[r2SCAN] a-InGaZnO4 model prepared by cooling at 270 K/ps, Ga atom (bonded to 4 O; 3.69 Å from the defect) at interstitial H (charge -1; as H on metal; nearest metals Zn at 1.6 Å, Zn at 1.8 Å, In at 2.7 Å, Zn at 3.2 Å and Zn at 3.6 Å) (remark: not checked against measurements; a learned potential made the glass; the structure isn't a minimum in HSE06; usually not the lowest form at this charge; without the cell's charged background, about 0.2 eV higher per unit of positive charge; with the core hole its sign may differ): initial-state Ga 1s binding-energy shift (relative to its element's mean in the defect-free film) = -0.56 eV, initial-state Ga 1s binding-energy shift (relative to the same atom without the defect) = -0.28 eV